Calculated properties

With r²SCAN, we obtain for interstitial H paired with Mn substituting for Cu in Al<sub>2</sub>Cu (space group I4/mcm) (θ phase, supercell of 96 sites, pair separation 4.38 Å, no common host neighbour, H coordinated by 2 Al) a closest H-Al contact of 1.65 Å.